We ran r2SCAN+U on tetragonal Co$_{2}$RbF$_{6}$ (P4$_{2}$/mmc, #131) and found that its volume is 14 Å³ per atom.

We ran r2SCAN on Ag3SbCl6 (C2/m) and found that its formation energy is -0.8 eV per atom.

We ran r2SCAN on cubic ScY$_{7}$O$_{12}$ (Pa$\bar{3}$, #205) and found that its density is 4.91 g/cm³, its energy above competing phases is 17 meV/atom and its cohesive energy is 7.20 eV/atom.

We ran r2SCAN on GdHg3In4 (I4/mmm) and found that its largest atomic moment is 7.24 μB, its magnetisation is 0.00 T, its size of the spin polarisation at Fermi level is 0.0 % and its lead of parallel spins over the best other order is -12 meV per magnetic atom.

We ran r2SCAN+rVV10 on tetragonal AuCdNaO$_{2}$ (I4mm, #107) and found that its density is 8.62 g/cm³ and its cohesive energy is 3.41 eV/atom.

We ran r2SCAN on cubic Mg$_{3}$PCl$_{3}$ (Pm$\bar{3}$m, #221) and found that its magnetic moment is 0.0 μB per atom.

We ran PBE on monoclinic BePbSiO$_{4}$ (Cc, #9) and found that its magnetic moment is 0.0 μB per atom.

When cubic RuZrSb (F$\bar{4}$3m, #216) is calculated with r2SCAN, the magnetic moment is 0.0 μB per atom.

When C15 Mn$_{2}$Zr (Fd$\bar{3}$m, #227) (NSP calculation) is calculated with PBE, the volume is 14 Å³ per atom.

We ran r2SCAN+rVV10 on rhombohedral FeAgSe$_{2}$ (R3m, #160) and found that its density is 5.62 g/cm³ and its cohesive energy is 3.55 eV/atom.

We ran HSE06 on tetragonal MnSr$_{4}$O$_{6}$ (I4/mmm, #139) and found that its band gap by HSE06 is 2.48 eV.

When tetragonal lithium barium orthosilicate (I$\bar{4}$2m, #121) is calculated with r2SCAN, the magnetic moment is 0.0 μB per atom.